First-principles data

crystal  symmetry  case  method  remark  net spin moment of the cell [μB]  largest spin moment on one atom [μB]
SrCaNI  P-6m2  S substituting for I (next to 6 Ca), 1 in 8  r2SCAN  -  1  0.355
Ga4Al2BP7  R3m  Ge replacing Al (site 2 of 2), 1 out of 6  WC  doubtful  0.480  0.049
SrSnO3  Imma  Rh substituting for Sn, 25% Rh  AM05  -  0.999  0.571
scheelite calcium tungstate  -  Mn replacing W, dopant: Mn, 25%  AM05  -  1  0.767